First-principles data

| crystal | system | theory | remark | result |
|---|---|---|---|---|
| sublimation 1/2 Ga2(C5H8N3)2(Me)4(s) → GaC7H14N3(g) (C5H8N3 has SMILES C1CN2CC[N-]C2=N1) | molecular crystal, space group P-1, 2 formula units per primitive cell, hypothetical packing copied from the Al analogue, an ordered model of a disordered crystal | r2SCAN+rVV10//rev-vdW-DF2 | the same calculation in rev-vdW-DF2 missed its lab check on differences between like compounds | static energy of sublimation ΔE_sub, phonons and molecular vibrations excluded 204.9 kJ/mol; ΔH_sub(298 K) estimated as ΔE_static − 2RT 199.9 kJ/mol |
| solid Ag(C10H10F7O2)(PEt3) (C10H10F7O2 has SMILES CC(C)(C)C(=O)C=C([O-])C(F)(F)C(F)(F)C(F)(F)F) | molecular crystal, space group Pbcn, 8 formula units per primitive cell | PBE0-D4//rev-vdW-DF2 | the same calculation in rev-vdW-DF2 missed its lab check on differences between like compounds | static energy of sublimation ΔE_sub, phonons and molecular vibrations excluded 125.2 kJ/mol; molar enthalpy of sublimation at T = 298 K 121.6 kJ/mol; DFT-D4 dispersion term in the electronic sublimation energy 130.4 kJ/mol |